DFT results

hexagonal GaTi4O2S (P-6m2, no. 187)
functional: GGA-PBEsol
volume per atom: 12.1 Å³/atom

monoclinic InAgCaSe3 (Cm, no. 8)
functional: HSE06
volume per atom: 30.7 Å³/atom

orthorhombic ZnCaBa2O4 (Cmmm, no. 65)
functional: LDA
volume per atom: 16.7 Å³/atom

orthorhombic MgSiAsP (I212121, no. 24)
functional: WC
volume per atom: 22.2 Å³/atom

hexagonal AlRbSi (P-6m2, no. 187)
functional: GAM
volume per atom: 30.3 Å³/atom

cubic AgPtTa6 (Pm-3, no. 200)
functional: r²SCAN
volume per atom: 17.4 Å³/atom

tetragonal Al4PAs2Sb (I-4, no. 82)
functional: TM
volume per atom: 23.4 Å³/atom

Pb2Sn2Se2STe (Cm)
functional: GGA-PBEsol
volume per atom: 27.7 Å³/atom